Experimentally, MoSi2 (I4/mmm) has a formation enthalpy of -130 kJ/mol. At the r2SCAN+SOC level, hexagonal MoSi2 shows a ΔHf of -0.44 eV per atom.
According to SCAN+rVV10, Pt3SSe2Te3 (R3, rhombohedral) has a ΔHf of -0.49 eV per atom.
At the r2SCAN+rVV10 level, CTi3 (Immm, orthorhombic) shows a ΔHf of -0.52 eV per atom.
According to LDA, MoO6W3 (R3, rhombohedral) (remark: doubtful: it includes the strain energy of another functional's geometry) has a ΔHf of -2.03 eV per atom.
At the BEEF-vdW level, Al2Na5 (R-3m, rhombohedral) shows a ΔHf of 0.14 eV per atom.
According to GGA-PBEsol, Ca2Cu4S3Se (Cm, monoclinic) has a ΔHf of -0.95 eV per atom.
At the GGA-PBEsol level, Ge3S4Sn3Te2 (Cm, monoclinic) shows a ΔHf of -0.29 eV per atom.
According to r2SCAN+SOC, As2Pd (C2/c, monoclinic) (remark: doubtful: it includes the strain energy of another functional's geometry) has a ΔHf of -0.34 eV per atom.
According to GGA-PBEsol, MgSiSr (Pnma, orthorhombic) has a ΔHf of -0.43 eV per atom.
At the GGA-PBEsol level, FSe2Ta (Imma, orthorhombic) shows a ΔHf of -1.04 eV per atom.
At the vdW-DF-cx level, Al3CuPtRh (Pmm2, orthorhombic) shows a ΔHf of -0.35 eV per atom.
At the MS-PBEl level, PdInAgCu (P4mm) shows a ΔHf of -0.08 eV per atom.
According to BEEF-vdW, GeOS (Cm, monoclinic) has a ΔHf of -0.78 eV per atom.
According to GGA-PBEsol, Sc4Ga3N7 (R-3m) has a ΔHf of -1.23 eV per atom.
At the rSCAN level, Ag2GeTe4Zn (I-42m, tetragonal) (remark: doubtful: it includes the strain energy of another functional's geometry) shows a ΔHf of -0.19 eV per atom.
At the r2SCAN+rVV10 level, AlIn5Sb6 (P3m1, trigonal) shows a ΔHf of -0.18 eV per atom.